r²SCAN with semicore states predicts that an O atom (bonded to 2 In, 1 Ga and 1 Zn at 2.08 to 2.12 Å) in amorphous InGaZnO4 of low density (4.75 g/cm³) (defect-free, quenched sample 6) (remark: such values missed their lab check; a learned potential made the glass) has a ¹⁷O C_Q of 2.87 MHz.